Zn2SnSiW2O12 (space group No. 147) was studied in HSE06, where its calculated minimum direct energy gap equals 3.981 eV.